Computed values

## Ga3Ni4Y2 (space group R-3m, rhombohedral)
DFT-r2SCAN results
computed VBM–CBM gap: 0.00 eV

## BiScSe3 (space group P21/m, monoclinic)
HSE06 with spin-orbit coupling results
computed VBM–CBM gap: 0.91 eV

## Cd2CuInS4 (space group Cm, monoclinic)
DFT-HSE06 results
computed VBM–CBM gap: 1.11 eV

## Ge7In16Te32Zn (space group I-4, tetragonal)
HSEsol results
computed VBM–CBM gap: 0.98 eV

## V6GeSi (space group Pm-3)
DFT-PBEsol results
computed VBM–CBM gap: 0.00 eV

## Al31Bi16P16W (space group C2, monoclinic)
r2SCANh results
computed VBM–CBM gap: 0.73 eV

## AlBiCl4Te (space group I-4, tetragonal)
DFT-HSE06 results
computed VBM–CBM gap: 2.83 eV

## Ba4Mn3O12Ti (space group R-3m, rhombohedral)
DFT-HSE06 results
computed VBM–CBM gap: 3.64 eV